{"formula": "trigonal Zr3Pt2NiGe3", "sg": "P3m1", "xc": "MS2", "theoretical smallest direct gap [eV]": 1.350}
{"formula": "tetragonal MoWIr4Si2", "sg": "P4/mmm", "xc": "PET-OMat-S (machine-learned potential)", "lowest optical phonon at the zone centre (negative if imaginary) [cm⁻¹]": 16.67}
{"formula": "trigonal In3AlP3As", "sg": "P3m1", "case": "-0.75% equibiaxial strain in (0001)", "xc": "DFT (PBEsol)", "electron effective mass [electron masses]": 0.07}
{"formula": "trigonal Ni9AuSn2", "sg": "P-3m1", "xc": "HSE12s", "theoretical band gap [eV]": 0.00}